HfFe4Cu (F-43m)
functional: PBEsol
lowest zone-center optical phonon frequency (negative if imaginary): 146.0 cm^-1

YTiVIr2 (I-4m2)
functional: HSE06
lowest zone-center optical phonon frequency (negative if imaginary): 117.4 cm^-1

CoCu2Ti4 (R-3m)
functional: SevenNet-0 (machine-learned potential)
lowest zone-center optical phonon frequency (negative if imaginary): 52.49 cm^-1

SrV10O15 (Cmce), +3% [010] uniaxial strain
functional: r2SCAN
remark: doubtful
lowest zone-center optical phonon frequency (negative if imaginary): 37.18 cm^-1

Mo7Pt (P4/mmm)
functional: EAM (force field)
lowest zone-center optical phonon frequency (negative if imaginary): 114.5 cm^-1

Nb6AlGa (Amm2)
functional: SevenNet-0 (machine-learned potential)
lowest zone-center optical phonon frequency (negative if imaginary): 57.90 cm^-1

Pt3Pb3STe5 (Cm)
functional: PET-OMat-S (machine-learned potential)
lowest zone-center optical phonon frequency (negative if imaginary): 13.21 cm^-1

Cd3Zn3S4Se2 (C2/m)
functional: MACE-MPA-0+D3(BJ) (machine-learned potential)
lowest zone-center optical phonon frequency (negative if imaginary): 41.25 cm^-1

AgInSn (F-43m)
functional: vdW-DF3-opt1
lowest zone-center optical phonon frequency (negative if imaginary): 66.33 cm^-1

La2HfScGa4 (P4/mmm)
functional: PET-OMAD-S (machine-learned potential)
lowest zone-center optical phonon frequency (negative if imaginary): 25.87 cm^-1

BaLaFeSbO6 (Cm)
functional: SevenNet-0 (machine-learned potential)
lowest zone-center optical phonon frequency (negative if imaginary): -74.69 cm^-1

C4H4TlI3N2 (P-1)
functional: rVV10
lowest zone-center optical phonon frequency (negative if imaginary): 19.89 cm^-1

Zr2N2Te (P-3m1)
functional: PET-OMAD-S (machine-learned potential)
lowest zone-center optical phonon frequency (negative if imaginary): 102.0 cm^-1

Pt6NiBi (P4/mmm)
functional: PBEsol
lowest zone-center optical phonon frequency (negative if imaginary): 42.21 cm^-1

LuHBrI (P-3m1)
functional: rev-vdW-DF2
lowest zone-center optical phonon frequency (negative if imaginary): 13.53 cm^-1

Ru3Ni7 (C2/m)
functional: MACE-MPA-0 (machine-learned potential)
lowest zone-center optical phonon frequency (negative if imaginary): 99.88 cm^-1